Calculated properties

amorphous InGaZnO4 generated with a cooling rate of 270 K/ps, Zn atom (neighbours O at 1.94, 2.07 and 2.08 Å; nearest metal In at 2.82 Å; 1.66 Å from the defect) with the most spin in its sphere at an O vacancy with one H 3.0 Å away (charge 0; as H on metal; the missing O was bonded to 1 In, 1 Ga and 1 Zn; the metals nearest to the vacant site are Zn at 1.7 Å, In at 2.1 Å, Ga at 2.5 Å, Zn at 3.2 Å and Zn at 3.5 Å) by LAK on r2SCAN geometries (remark: not checked against measurements; a learned potential made the glass; the isotropic part lacks core polarization; this form is never the stable one in HSE06) => isotropic ⁶⁷Zn hyperfine coupling constant 406 MHz, smallest-magnitude principal component of the zinc-67 hyperfine interaction 395 MHz, principal ⁶⁷Zn hyperfine coupling constant of intermediate magnitude 396 MHz, largest-magnitude principal value of the ⁶⁷Zn hyperfine tensor 428 MHz
amorphous gallium zinc oxide with an atomic Ga:Zn ratio of 1:5, Zn atom (neighbours O at 1.92, 1.97, 1.99 and 2.04 Å; nearest metal Ga at 2.87 Å; 5.03 Å from the defect) at an O vacancy holding one H (charge 0; as H on metal; the missing O was bonded to 1 Ga and 2 Zn; nearest metals Ga at 1.8 Å, Zn at 1.9 Å, Zn at 1.9 Å, Zn at 3.2 Å and Zn at 3.3 Å) by HSE06 on r2SCAN geometries (remark: not checked against measurements; a learned potential made the glass; it may ionize in a larger cell; the isotropic part lacks core polarization; this form is never the stable one in HSE06) => isotropic ⁶⁷Zn hyperfine coupling constant 15.1 MHz, smallest-magnitude principal component of the zinc-67 hyperfine interaction 14.5 MHz, principal ⁶⁷Zn hyperfine coupling constant of intermediate magnitude 14.6 MHz, largest-magnitude principal value of the ⁶⁷Zn hyperfine tensor 16.3 MHz